Calculations on Ta on Ti's site in rhombohedral BaTiO3 (R3m) with HSE06 yield a distance from the Ta atom to its nearest neighbour, O (charge +1) of 1.93 Å, a displacement of the Ta atom from the lattice site (charge +1) of 0.13 Å, a distance from the Ta atom to its nearest neighbour, O (charge 0) of 1.94 Å and a displacement of the Ta atom from the lattice site (charge 0) of 0.13 Å.